Calculated properties

We ran r2SCAN on the ZrSn$_{3}$O$_{8}$(0 0 1) surface (P2/m, no. 10) and found that its surface energy γ is 1.42 J/m².
When the Y$_{5}$NiBi$_{2}$(1 0 0) surface (Pnma, no. 62) (without spin polarization) is calculated with PBEsol, the surface energy γ is 1.02 J/m².